{"formula": "Pb2PoI2", "sg": "R-3m", "xc": "r2SCAN+rVV10", "distance to the next valence band [eV]": 0.40}
{"formula": "Ca2Nb2O7 (calcium pyroniobate)", "sg": "P-1", "xc": "r2SCAN", "distance to the next valence band [eV]": 0.16}
{"formula": "C26H18Cl6FeN10S2", "sg": "P-1", "xc": "r2SCAN+rVV10", "distance to the next valence band [eV]": 0.16}
{"formula": "TiFeRuSi", "sg": "F-43m", "xc": "r2SCAN", "distance to the next valence band [eV]": 0.00}
{"formula": "Sr3WO5Cl2", "sg": "Cmcm", "xc": "r2SCAN", "distance to the next valence band [eV]": 0.13}
{"formula": "TlSrRhF6", "sg": "Imma", "xc": "r2SCAN", "distance to the next valence band [eV]": 0.06}
{"formula": "KScSe2", "sg": "R-3m", "xc": "r2SCAN+rVV10", "distance to the next valence band [eV]": 0.00}
{"formula": "ordered AlSb0.125As0.875", "sg": "F-43m", "xc": "r2SCAN", "distance to the next valence band [eV]": 0.00}